Calculations on BaLa₄ (I4/mmm) with PET-OMat-S (machine-learned potential) yield a bulk modulus B of 18 GPa. Calculations on a gallium-on-zinc substitution in Fr₂ZnSe₂ (Ibam) (1 of 6 replaced) with DFT-PBEsol yield an energy of substitution of 1.01 eV. With DFT-r2SCAN, we obtain for a BaZnSn(11-20) slab (P6₃/mmc) (7.0 Å thin film) a ⟨dNN⟩ of 2.909 Å, a distance between the top and bottom atomic planes of the slab of 5.020 Å and a separation of the closest pair of atoms of 2.580 Å. With DFT-r2SCAN, we obtain for silver(II) oxide (P4₂/mmc) a DOS near EF (about ±0.4 eV) of 0.485 states/eV per atom, a GH of 8.15 GPa, a Young's modulus (Voigt–Reuss–Hill average) of 23.91 GPa, an elastic stiffness coefficient c11 of 139.8 GPa, an elastic stiffness coefficient c12 of 85.22 GPa and an elastic stiffness coefficient c13 of 117.3 GPa. With DFT-PBEsol, we obtain for the (100) surface of Sr3As2 (Immm) (9.1 Å film) an E_surf of 0.73 J m-2. Calculations on the neutral nitrogen self-interstitial in Zr₅TiN₆ (P-3m1) (36-atom host supercell, chemical potentials taken from the elemental phases) with DFT (LDA) (remark: doubtful: it includes the strain energy of another functional's geometry) yield a defect formation energy of 1.79 eV. Calculations on a Sn₂BiSbTe₅(010) slab (Cm) (6.2 Å thin film) with rSCAN yield a valence band maximum below the vacuum level of 4.68 eV. With DFT-HSE06, we obtain for Mg₂ZnNiO₄ (Pm) a net spin moment of 0.25 μ_B/atom. With MACE-MPA-0 (machine-learned potential), we obtain for V₅RuFe₄ (P4/mmm) a GH of 42.88 GPa, a Young's modulus (Voigt–Reuss–Hill average) of 119.2 GPa, an elastic stiffness coefficient c11 of 203.6 GPa, an elastic stiffness coefficient c12 of 179.8 GPa, an elastic stiffness coefficient c13 of 160.7 GPa and an elastic stiffness coefficient c33 of 213.2 GPa. With DFT-r2SCAN, we obtain for Cd₂Zn₅S₇ (Cm) a theoretical maximum bandgap in the neighbourhood of the Fermi energy of 2.197 eV and a theoretical energy separation between the highest filled and lowest empty states of 2.197 eV. With DFT-HSE06, we obtain for a CoNiCu₂(11-20) slab (P3m1) (6.2 Å thin film) a DOS near EF (about ±0.2 eV) of 0.218 states/eV per atom, a spin polarization near the Fermi level of 0.13 % and a largest atomic spin magnetic moment of 2.223 Bohr magnetons. With r2SCAN+rVV10, we obtain for a neutral O interstitial in Co3Pd (P4/mmm) (32-atom cell) a DOS near EF (about ±0.4 eV) of 0.773 states/eV per atom, a spin polarization near the Fermi level of -64.18 %, a net μ_spin per cell of 48.32 Bohr magnetons and a largest atomic spin magnetic moment of 2.073 Bohr magnetons.